- MoSi (Pnma): DFT-r2SCAN wavelength (dip in reflectance) 440 nm, reflectance (dip in reflectance) 45 %
- Y6IrSi2 (P-62m): DFT-r2SCAN wavelength (dip in reflectance) 570 nm, reflectance (dip in reflectance) 38 %
- CsCl-type InLa: DFT-r2SCAN wavelength (dip in reflectance) 650 nm, reflectance (dip in reflectance) 56 %
- Ba2Pd3Sb4Y (P-4m2): r2SCAN+rVV10 wavelength (dip in reflectance) 600 nm, reflectance (dip in reflectance) 34 %